Computed values

Q: What does optB88-vdW give for ZrZn$_{3}$ in #194?
A: The electronic DOS in a window of about ±0.4 eV centered on the Fermi energy is 0.408 states/eV per atom.

Q: What does v2-sregTM give for a neutral Se vacancy (site 4 of 5) in Ta2W2Se5Te3 in P1 (24-atom cell)?
A: The electronic DOS in a window of about ±0.4 eV centered on the Fermi energy is 0.389 states/eV per atom.

Q: What does LDA give for an As-for-Ge substitution (As$_{Ge}$) (4-fold site) in Sr$_{2}$AgGa$_{4}$Ge$_{3}$ in #21 (1 in 9)?
A: The electronic DOS in a window of about ±0.4 eV centered on the Fermi energy is 0.336 states/eV per atom.

Task: estimate the r2SCAN result for aluminum-site bismuth in 211 MAX phase Nb2AlC (1 in 8).
Answer: electronic DOS in a window of about ±0.4 eV centered on the Fermi energy 0.384 states/eV per atom

Q: What does r2SCAN+rVV10 give for a Co-for-Ni substitution (Co$_{Ni}$) in Pt$_{7}$Ni$_{2}$ in #162 (1 in 6)?
A: The electronic DOS in a window of about ±0.4 eV centered on the Fermi energy is 0.890 states/eV per atom, the spin polarization near the Fermi level is -27.89 %, the total magnetization of the cell is 13.87 μB and the largest atomic spin magnetic moment is 2.301 μB.

Q: What does r2SCAN+SOC give for Nb$_{3}$Te in #223?
A: The electronic DOS in a window of about ±0.4 eV centered on the Fermi energy is 0.500 states/eV per atom.

Task: estimate the PBEsol result for HfCoGe in #190.
Answer: electronic DOS in a window of about ±0.4 eV centered on the Fermi energy 0.453 states/eV per atom

Q: What does HSE06 give for a neutral missing N atom (v$_{N}$) in Zr$_{6}$NO in #163 (32-atom cell)?
A: The electronic DOS in a window of about ±0.4 eV centered on the Fermi energy is 0.438 states/eV per atom.

Q: What does optB86b-vdW give for Hg substituting for In (site 2 of 2) in Mg12PtIn3 in P4/mmm (1 in 6)?
A: The electronic DOS in a window of about ±0.4 eV centered on the Fermi energy is 0.416 states/eV per atom.

Q: What does optPBE-vdW give for W$_{3}$VS$_{7}$Te in #156?
A: The electronic DOS in a window of about ±0.4 eV centered on the Fermi energy is 0.184 states/eV per atom, the spin polarization near the Fermi level is -28.45 % and the largest atomic spin magnetic moment is 0.707 μB.

Q: What does HSE06 give for MnAl$_{6}$ in #63?
A: The electronic DOS in a window of about ±0.4 eV centered on the Fermi energy is 0.219 states/eV per atom.

Q: What does PBEsol give for Ti substituting for Cr in HfWCr4 in F-43m (1 in 16)?
A: The electronic DOS in a window of about ±0.4 eV centered on the Fermi energy is 0.923 states/eV per atom.

Q: What does r2SCAN give for AlMoCN in #156?
A: The electronic DOS in a window of about ±0.4 eV centered on the Fermi energy is 0.384 states/eV per atom.

Task: estimate the r2SCAN+SOC result for a Hg-for-In substitution (Hg$_{In}$) in AuIn$_{2}$ in #225 (1 in 16).
Answer: electronic DOS in a window of about ±0.4 eV centered on the Fermi energy 0.316 states/eV per atom

Q: What does PBEsol give for a neutral Ga-on-Pt antisite (next to 4 Hf and 8 Pt) in HfPt6Ga in P4/mmm (32-atom cell)?
A: The electronic DOS in a window of about ±0.4 eV centered on the Fermi energy is 0.309 states/eV per atom.

Task: estimate the LDA result for Hf3Zr2V3N8 in R3m (remark: doubtful: the cell's symmetry or starting geometry may have kept it from a lower structure).
Answer: electronic DOS in a window of about ±0.4 eV centered on the Fermi energy 0.541 states/eV per atom